First-principles data

Q: What does SevenNet-l3i5 (machine-learned potential) give for cobalt-site silver in Co3Si [P63/mmc] (1 in 18)?
A: The substitutional energy is 1.9 eV.

Q: What does r²SCAN give for neutral interstitial hydrogen in Co6ZrSi4 [P-6m2] (33-atom cell, from the pure elements)?
A: The ΔEf is 0.5 eV.

Q: What does HSE06 give for Ir substituting for Al in FeAl [Pm-3m] (1 in 16)?
A: The mean density of states in a window of roughly ±0.4 eV centred on EF is 0.348 states/eV per atom, the DOS spin polarization near EF is -30.43 %, the net magnetic moment of the simulation cell (spin only) is 38.19 μ_B and the largest on-site spin moment is 2.648 μ_B.

Q: What does r²SCAN give for the (11-20) surface of Sc3HfPd4 [R-3m] (4.6 Å film)?
A: The vacuum work function is 3.5 eV.

Task: estimate the MACE-MPA-0 (machine-learned potential) result for BaSr3Cu4O8 [Cm].
Answer: polycrystalline transverse sound velocity 2.676 km/s and Debye temperature from elastic wave velocities 358.0 K

Q: What does HSE06 give for the (110) surface of chalcopyrite CuBSe2 (7.4 Å film)?
A: The ⟨dNN⟩ is 2.103 Å, the slab thickness between the outermost nuclei is 6.739 Å and the minimum interatomic distance is 1.920 Å.

Q: What does r2SCAN+D3(BJ) give for selenium-site nitrogen (site 1 of 5) in a sheet of Hf3TiS3Se5 (1 in 15) (remark: doubtful)?
A: The vacuum work function is 6.2 eV.

Q: What does r²SCAN give for the (11-20) surface of Mg4Pt2PdAg [R-3m] (6.7 Å film)?
A: The ⟨dNN⟩ is 2.679 Å, the slab thickness between the outermost nuclei is 4.726 Å and the minimum interatomic distance is 2.599 Å.

Task: estimate the LDA+U result for AlInV2O8 [C2/m].
Answer: alloy formation enthalpy from the Cmcm parent compounds InVO4 and AlVO4 -3.934 meV per atom

Task: estimate the r²SCAN result for aluminum-site silicon (site 2 of 3) in GaAl5Sb6 [Pmm2] (1 in 10).
Answer: reflectance R at λ = 589 nm 38.08 %, refractive index at a wavelength of 589 nm 4.157, absorption index k at 589 nm 0.512, refractive index at a wavelength of 193 nm 0.758 and absorption index k at 193 nm 2.286

Q: What does mBEEF give for Ti substituting for Nb (6-fold site) in Nb3B2 [P4/mbm] (1 in 18)?
A: The mean density of states in a window of roughly ±0.4 eV centred on EF is 0.332 states/eV per atom.

Q: What does r²SCAN give for the (10-10) surface of BaRh2Zn [R-3m] (7.7 Å film)?
A: The ⟨dNN⟩ is 2.567 Å, the slab thickness between the outermost nuclei is 6.585 Å and the minimum interatomic distance is 2.406 Å.

Task: estimate the r²SCAN result for Cs2Sr4BiSbO10 [C2/m].
Answer: strong optical absorption onset E_onset at 10 μm⁻¹ 3.116 eV, reflectance R at λ = 589 nm 12.05 %, refractive index at a wavelength of 589 nm 2.063, absorption index k at 589 nm 0.000, refractive index at a wavelength of 193 nm 1.870 and absorption index k at 193 nm 0.690

Q: What does rev-vdW-DF2 give for germanium-site tin in Sc4Ge3 [I-43d] (8.33% Sn)?
A: The mean density of states in a window of roughly ±0.4 eV centred on EF is 0.550 states/eV per atom.

Q: What does PBEsol give for germanium-site gallium (9-fold site) in BaPd6Ge4 [P-6m2] (1 in 12)?
A: The mean density of states in a window of roughly ±0.4 eV centred on EF is 0.422 states/eV per atom.

Q: What does HISS+SOC give for the (11-20) surface of In4PAsSb2 [P3m1] (8.8 Å film)?
A: The ionisation energy is 5.3 eV.

Q: What does PET-OMat-S (machine-learned potential) give for Ta3Nb5N6 [Amm2]?
A: The polycrystalline transverse sound velocity is 3.332 km/s and the Debye temperature from elastic wave velocities is 482.6 K.

Q: What does DD-r2SCANH give for magnesium-site indium (site 2 of 2) in Mg2CdZn3Te6 [P1] (1 in 4)?
A: The computed widest DOS gap near the Fermi level EF is 1.433 eV and the computed electronic gap between occupied and empty levels is 0.000 eV.

Task: estimate the EAM (force field) result for the (010) surface of NiCu5 [Amm2] (3.8 Å film).
Answer: specific surface energy 2.4 J m⁻²

Task: estimate the r2SCAN-L result for strontium-site calcium (5-fold site) in Sr5O4 [I4/m] (1 in 20) (remark: doubtful: it includes the strain energy of another functional's geometry).
Answer: substitutional energy -0.2 eV

Q: What does HSE06 give for Co3NiPt4 [P1]?
A: The computed band gap is 0.0 eV.

Q: What does PBEsol give for a slab model of the (100) surface of MgY2S3 (about 8 Å thick ({110} on the underlying cubic axes), with Dy for the outermost Y)?
A: The mean density of states in a window of roughly ±0.2 eV centred on EF is 1.284 states/eV per atom, the DOS spin polarization near EF is -66.99 % and the largest on-site spin moment is 4.484 μ_B.

Q: What does DD-r2SCANH give for silicon-site cadmium (site 2 of 2) in silicon(IV) oxide [Ibam] (16.7% Cd) (remark: doubtful)?
A: The computed widest DOS gap near the Fermi level EF is 3.935 eV and the computed electronic gap between occupied and empty levels is 3.935 eV.
Experimentally, undoped SiO2 (phase not stated) has a band gap of 9.0 eV (indirect).

Q: What does PBEsol give for the (10-10) surface of platinum monoboride [P-3m1] (8.0 Å film)?
A: The mean density of states in a window of roughly ±0.2 eV centred on EF is 0.376 states/eV per atom.